DFT results

| compound | symmetry | case | theory | result |
|---|---|---|---|---|
| tetragonal LaCoAl6 | No. 123 | - | HSE03 | calculated E_gap 0.0 eV |
| tetragonal RbCl2 | No. 139 | (110) in-plane biaxial strain of +3%, no out-of-plane cell relaxation | BEEF-vdW | calculated E_gap 3.0 eV |
| orthorhombic Cs3H2F | No. 63 | - | SOGGA11 | ΔE relative to the I4/mmm configuration -0.183 meV/atom |
| monoclinic La3In4Ge2 | No. 12 | (001) in-plane biaxial strain of +1.5% | r2SCAN meta-GGA | lattice parameter a 12.44 angstrom; cell length b 4.607 angstrom; c-axis length 9.126 angstrom; ρ 6.582 g/cm3; mean distance to the closest neighbouring atom 2.884 angstrom; d_min(In–first shell) 2.714 angstrom |